compound	symmetry	system	functional	result
N1 S3 Sc3	Pnma	-	HSE06 hybrid DFT	calculated min. direct gap 2.13 eV; ρ 3.29 g/cm³; energy relative to competing phases 85 meV/atom
CaCu2Ga2	I4/mmm	-	r2SCAN meta-GGA	V/N 18 Å^3/atom
ordered Al2CSe0.5S0.5	I-4	temperature: 900	r2SCAN meta-GGA	lattice thermal conductivity along the most conductive direction at 900 K (BTE, r2SCAN) 10.29 W/m-K; average lattice thermal conductivity κ_L at 900 K without isotope scattering (Boltzmann transport equation, r2SCAN) 10.08 W/m-K; relative weight of four-phonon processes in the scattering of heat-conducting phonons at 900 K (r2SCAN Boltzmann transport) 10.4 %; phonon mean-free-path at a normalised accumulated thermal conductivity of 0.5 at 900 K (Peierls–Boltzmann equation, r²SCAN) 42.1 nm; κ_ph,a (900 K, r2SCAN BTE) 9.65 W/m-K; phonon thermal conductivity along b at 900 K from r²SCAN Boltzmann transport calculations 9.65 W/m-K
Cd1 Ge2 O5	P-1	-	r2SCAN+rVV10	energy of the next band above the CBM at the same k-point, relative to the CBM 3.53 eV; minimum energy spacing between the highest and second-highest valence bands near the band edge 0.10 eV; minimum eigenvalue of the hole effective-mass tensor 2.85 m0; m_h* along the heaviest direction 10.53 m0; abs(E_v↑ − E_v↓) 0.00 eV; energy separation between the highest and second-highest valence bands at the VBM k-point 0.35 eV
AgAlO2 (silver aluminium oxide)	Pna2_1	-	r2SCAN meta-GGA	ρ 5.44 g/cm³; energy relative to competing phases 83 meV/atom; atomization energy per atom 5.13 eV per atom
AgPd2Se3	P-3m1	-	r2SCAN meta-GGA	total magnetic moment per atom 0.0 μB/atom
silver cadmium aluminum telluride AgCd2AlTe4	I-4	-	r2SCAN+rVV10	total magnetic moment per atom 0.0 μB/atom
indium tungsten oxide In6WO12	R-3	temperature: 300, mass of: W, mass: 127.6	Boltzmann equation in r2SCAN, with W's mass set to 127.6	average lattice thermal conductivity at 300 K (BTE, r2SCAN) with the atomic mass of one element changed 3.41 W/m-K; largest eigenvalue of κ_lat (r2SCAN, phonon BTE, T = 300 K, one element's mass altered) 4.06 W/m-K; lowest directional κ_L at 300 K (r2SCAN, phonon BTE, mass of one element altered) 3.08 W/m-K; r2SCAN-BTE phonon thermal conductivity anisotropy factor (highest/lowest direction) at 300 K after changing the atomic mass of one element 1.32; mean phonon thermal conductivity of the isotopically pure crystal at 300 K from the Boltzmann transport equation in r2SCAN, with the mass of one element altered 3.41 W/m-K; mean relative phonon linewidth at 300 K (BTE, r2SCAN, one element's mass changed) 4.00 %
alpha-ditantalum carbide	-	-	r2SCAN meta-GGA	minimum plasma frequency over all directions 3.74 eV; highest Drude plasma frequency along any direction 4.13 eV; plasma frequency ω_p along a 3.74 eV; unscreened plasma frequency along b 3.74 eV; ω_p (E ∥ c) 4.13 eV; r.m.s. velocity on the Fermi surface 6.19 10⁵ m/s
B1 Fe1 Si1	Cmcm	-	r2SCAN meta-GGA	average interband ε_2 from 800 to 2500 nm 16.6; average 700–1350 nm optical absorption per particle volume for a small spherical nanoparticle in water 6.3 μm² per μm³; average 400–700 nm optical absorption per particle volume for a small spherical nanoparticle in water 12.2 μm² per μm³
calcium zinc oxide Ca3ZnO4	P6_3mc	(11-20)-oriented surface	r2SCAN meta-GGA	specific surface energy 0.9 J/m^2
Y3Mg2CrS8	R-3m	-	r2SCAN meta-GGA	ρ 3.19 g/cm³; energy relative to competing phases 60 meV/atom; atomization energy per atom 4.97 eV per atom